First-principles data

With bond-order (force field), we obtain for Cd$_{5}$Se$_{3}$Te$_{2}$ (R3m) (uniaxially strained by -0.75% along [0001]) (remark: without LO-TO splitting) a highest zone-center phonon frequency of 218 cm-1.

With PBEsol+SOC, we obtain for YZn3Co2 (Cmmm) a net magnetic moment of 0.31 μB/atom.

With HSE06, we obtain for Pt$_{3}$GeSi$_{2}$ (C222) (in the Pt$_{3}$PdSi$_{2}$ lattice) a density of states within about 0.2 eV of the Fermi level of 0.294 states/eV per atom.

With WC, we obtain for In$_{2}$CS (I$\bar{4}$2d) a calculated band gap of 0.63 eV.

Calculations on TiWCoCu (Pmmm) (under uniaxial strain of +2% in the [001] direction, other dimensions fixed) with HISS (remark: without LO-TO splitting) yield a highest zone-center phonon frequency of 345 cm-1.

Calculations on Hf5Co3 (P4/mmm) with r²SCAN yield a lowest optical phonon at the zone centre (negative if imaginary) of 49.90 cm⁻¹.

With PBEsol, we obtain for ScAlGa (I4/mmm) a density of states within about 0.2 eV of the Fermi level of 0.507 states/eV per atom, a shear modulus (Hill average) of 47.74 GPa, a Young's modulus (Hill average) of 121.2 GPa, an elastic constant C11 of 141.3 GPa, an elastic constant C12 of 81.46 GPa and an elastic constant C13 of 36.09 GPa.

Calculations on VWN$_{2}$ (P$\bar{6}$2m) with PBEsol yield a formation energy of -0.95 eV/atom.

Calculations on K$_{3}$In$_{2}$Cl$_{5}$ (I4/mmm) with r²SCAN yield a hole mass (harmonic mean over directions) of 0.505 m_e.

With PBEsol, we obtain for HfTa$_{2}$C$_{3}$ (Immm) an elastic Debye temperature of 586.0 K.

Calculations on Ta2TiGeSi5 (C2) with PET-OMat-S (machine-learned potential) (remark: without LO-TO splitting) yield a highest zone-center phonon frequency of 380 cm-1.

Calculations on Tl$_{3}$TaTe$_{4}$ (I$\bar{4}$3m) with PBEsol yield a formation energy of -0.20 eV/atom.

Calculations on SnMn2YSi (Cmcm, #63) with r2SCAN+rVV10 yield a net magnetic moment of 1.45 μB/atom.

Calculations on Li$_{2}$PtS$_{2}$ (Cmc2$_{1}$) with PBEsol (remark: without LO-TO splitting) yield a highest zone-center phonon frequency of 363 cm-1.

Calculations on MgZr (P4/nmm) with r²SCAN yield a volume of 23.0 Å³/atom.

Calculations on CuAgHgSnSe$_{4}$ (I$\bar{4}$) with PBEsol yield a formation energy of -0.23 eV/atom.